Calculated properties

Task: estimate the DFT (r2SCAN) result for Li2PbTeO6 (space group R3) (element: Te).
Answer: field gradient Vzz at Te -0.15 10²¹ V/m² and asymmetry η of the gradient at Te 0.00